Computed values

epsilon-SnAg3(100) surface (Pmmn, no. 59), 4.8 Å thick by AM05 -> electronic DOS in a window of about ±0.2 eV centered on the Fermi energy 0.471 states/eV per atom
fluorite-type LuH2 (Fm-3m), neutral H vacancy, 24-atom cell by r2SCAN+rVV10 -> electronic DOS in a window of about ±0.4 eV centered on the Fermi energy 0.216 states/eV per atom